First-principles data

r2SCAN with semicore states run on amorphous Ga-Zn mixed oxide with a molar Ga-to-Zn ratio of 1:5, O atom (bonded to 1 Ga and 3 Zn at 1.84 to 2.14 Å) (the lower in coupling of 2 such), quenched structure 3, no defects (remark: such values missed their lab check; a learned potential made the glass; the sign means little, as η is near 1) finished: quadrupole coupling C_Q of ¹⁷O = -2.41 MHz